Simulation summary

When the reaction Ti(CH2)* → Ti* + CH2* on Al-terminated γ-TiAl(110) is calculated with optB88-vdW//rev-vdW-DF2 (remark: the same calculation in rev-vdW-DF2 missed its lab check; the saddle has no imaginary mode on a rigid slab; the barrier may be too low, as DFT didn't follow the whole path), the activation barrier relative to the adsorbed reactant is 0.91 eV. When Mo(NH2)(CO)* dissociation to Mo(NH2)* + CO* on β-Mo2N(001) (Mo/N termination) is calculated with optB88-vdW//rev-vdW-DF2 (remark: the same calculation in rev-vdW-DF2 missed its lab check), the activation barrier relative to the adsorbed reactant is 0.60 eV.